{"compound": "clean alpha-Al2O3 (0001)", "system": "ordered monolayer of the sulfonic acid C10H5F17O3S (R-SO3H → RSO3* + H*, R = 1H,1H,2H,2H-perfluorodecyl, H* on a surface anion), 2.04 × 10¹⁴ molecules/cm², 2 per cell", "method": "rev-vdW-DF2", "remark": "a surface atom has sunk, which raises the work function, and another form may be as low", "number of gauche torsions along the tails, N_g [per cell]": 1, "avg. no. of bonds to substrate [per molecule]": 2, "mean molecule–substrate oxygen–aluminum bond distance [Å]": 1.86, "F(molecule)–Al(surface) bond length [Å]": 1.93}
{"compound": "adsorbate-free Co(0001) surface", "system": "ordered monolayer of the alkyne C10H18 (R-C≡CH → RCC* + ½ H2, R = octyl), 3.81 × 10¹⁴ molecules/cm², 1 per cell", "method": "rev-vdW-DF2", "number of gauche torsions along the tails, N_g [per cell]": 0, "avg. no. of bonds to substrate [per molecule]": 6, "mean molecule–substrate carbon–cobalt bond distance [Å]": 2.00}